baddeleyite-type hafnium dioxide, point defect Zr_Hf, charge -1, spin 1/2, about C1 symmetry, nucleus: Hf with 7 O at 2.03 to 2.24 Å, 3.34 Å from the atom with the most spin by r2SCAN on HSE06 geometries (remark: hardly checked against measurements for such a metal; the orbital term is left out, and may be large; the isotropic part lacks core polarization) => isotropic hyperfine coupling constant of ¹⁷⁷Hf -11.5 MHz, axial hyperfine constant b of hafnium-177 with A∥ = a + 2b 1.22 MHz